Compound	Space group	Theory	Magnetic moment [μB/atom]
Ce4N2Se3	C2/c, monoclinic	DFT (PBEsol)	0.37